DFT-PBEsol run on cubic Ti₂MoNi intermetallic [Fm3̄m], neutral missing Ni atom (v_Ni), 32-atom simulation cell finished: mean outward shift of the defect site's first shell of neighbours = -0.031 Å, largest shift of a host atom = 0.031 Å
DFT (LDA) run on rutile vanadium(IV) oxide [P4₂/mnm], (100) slab, slab thickness = 6.8 Å finished: density of states within about 0.2 eV of the Fermi level = 0.849 states/eV per atom
DFT-PBE run on tetragonal ordered MgTe₀.₅S₀.₅ [P4̄m2], neutral F interstitial (Fᵢ), 32-atom supercell, referenced to the pure elements finished: formation energy = -3.47 eV
PBE0@PBE run on trigonal ordered In₀.₂₅Ga₀.₇₅Se [P3m1] finished: calculated band gap = 2.08 eV
PW91 run on Cs2PtBr6, (110) film, about 8 Å thick (on the ordered crystal's own axes), with I for the outermost Br finished: electron affinity = 4.77 eV
HSE06@PBE run on monoclinic BiSb₃SeTe₅ [Cm], (010) slab, slab thickness = 4.3 Å finished: calculated smallest direct gap = 2.135 eV
DFT-PBEsol run on orthorhombic niobium tungsten boride NbWB₂ [Amm2], (010) slab, slab thickness = 9.6 Å (remark: doubtful: it includes the strain energy of another functional's geometry) finished: surface energy = 4.24 J/m2
DFT-PBE run on PdNiSi2 [P21], (100) surface, 13.6 Å film finished: mean distance to the nearest neighbour = 2.377 Å, distance between the film's outermost nuclei = 12.60 Å, shortest distance between two atoms = 2.326 Å
PET-OMat-S (machine-learned potential) run on monoclinic CoAsP [P2₁] finished: volume = 14.4 Å³/atom
DFT-r2SCAN run on tetragonal lanthanum osmium silicide LaOs₂Si₂ [I4/mmm], (100) slab, slab thickness = 4.2 Å finished: surface energy = 2.21 J/m2
DFT-PBE run on trigonal scandium aluminum nitride ScAl₂N₃ [P3̄m1], C substituting for N (C_N) (next to 1 Al and 4 Sc), on 1 of 18 sublattice sites finished: lattice constant a = 3.516 Å, lattice constant c = 12.70 Å, mean distance from the doped site to its 5 nearest neighbours = 2.140 Å, change in volume per atom = 0.747 %
DFT-PBEsol run on orthorhombic dicobalt germanide [Pnma], (010) slab, slab thickness = 5.7 Å finished: surface energy = 2.13 J/m2
DFT-PBE run on tetragonal ordered Sn₀.₅Si₀.₅O₂ [P4̄2₁m], neutral Sn-on-Si antisite defect (Sn_Si), 24-atom simulation cell finished: mean outward shift of the defect site's first shell of neighbours = 0.177 Å, largest shift of a host atom = 0.229 Å
DFT-PBEsol run on orthorhombic cadmium diphosphide, neutral missing P atom (v_P) (site 1 of 2), 24-atom simulation cell (remark: doubtful: the moment doesn't fit the electron count, so bands are partly filled on this k-mesh) finished: net spin moment of the cell = 0.637 μB, largest spin moment on one atom = 0.088 μB
PBE+D3(BJ) run on HP3-silicon(IV) sulfide finished: calculated band gap = 2.82 eV
DFT-PBE run on Cd2MgZnTe4 [I-4], Cu substituting for Cd (site 2 of 2), 1 in 8 finished: lattice constant a = 6.450 Å, lattice constant c = 12.84 Å, mean distance from the doped site to its 4 nearest neighbours = 2.653 Å, change in volume per atom = -2.127 %
DFT-PBEsol run on tetragonal CoCuAl intermetallic [I4mm], (110) slab, slab thickness = 10.0 Å finished: density of states within about 0.2 eV of the Fermi level = 0.754 states/eV per atom
rev-vdW-DF2 run on trigonal Sc₂Ge₂Te₅ [P3̄m1], neutral missing Sc atom (v_Sc), 36-atom simulation cell finished: mean outward shift of the defect site's first shell of neighbours = 0.117 Å, largest shift of a host atom = 0.411 Å
DFT-HSE06 run on monoclinic tin platinum sulfide SnPtS₄ [C2/m], sheet, 3 ML finished: calculated smallest direct gap = 1.907 eV
DFT-r2SCAN run on cubic barium yttrium niobate [Fm3̄m], (110) slab, slab thickness = 12.0 Å finished: electron affinity = 2.44 eV
WC run on monoclinic ordered Ta₀.₈Nb₀.₂C [C2/m], W substituting for Ta (W_Ta) (site 2 of 2), on 1 of 12 sublattice sites finished: density of states within about 0.4 eV of the Fermi level = 0.328 states/eV per atom
DFT-PBE run on ordered Ge₀.₅Si₀.₅CrSe₃, neutral Ge-on-Cr antisite defect (Ge_Cr) in a sheet, 30-atom simulation cell finished: height between the outermost atoms = 3.396 Å, mean outward shift of the defect site's first shell of neighbours = 0.131 Å, largest shift of a host atom = 0.140 Å
DFT (LDA) run on YN, (001) film, about 7 Å thick finished: ionization potential = 3.59 eV
DFT-PBEsol run on Si2CGe [P3m1], neutral Ge-on-C antisite, 36-atom cell, from the pure elements finished: formation energy = -0.58 eV
DFT-r2SCAN run on triclinic ordered In₀.₅Al₀.₅As [P1] finished: lattice constant a = 4.148 Å, lattice constant b = 6.821 Å, lattice constant c = 11.00 Å
rVV10 run on Ge2Al2Se5 [P-3m1], sheet, 1 layer finished: cleavage energy = 0.34 J/m2
r2SCAN+rVV10 run on rhombohedral ordered Ge₀.₁Si₀.₉ [R3m], neutral missing Si atom (v_Si) (site 8 of 9), 30-atom supercell, Ge-rich conditions (remark: doubtful: it includes the strain energy of another functional's geometry) finished: formation energy = 3.27 eV
DFT-r2SCAN run on AsI3, sheet finished: ionization potential = 6.33 eV
DFT-PBEsol run on Li3Cd [Fm-3m], (110) surface, 11.6 Å film finished: density of states within about 0.2 eV of the Fermi level = 0.492 states/eV per atom
DFT-PBEsol run on beta-gallium sesquioxide [C2/m], (100) slab, slab thickness = 17.9 Å finished: ionization potential = 7.07 eV
DFT-PBEsol run on cubic magnesium iridium silicide MgIr₂Si [Fm3̄m], (110) slab, slab thickness = 8.4 Å finished: work function = 4.54 eV
WC run on LiNbO3-type lithium metatantalate (remark: doubtful: it includes the strain energy of another functional's geometry) finished: formation energy = -2.87 eV/atom [expt.: formation enthalpy -2.9418 eV/atom (hexagonal, 298 K)]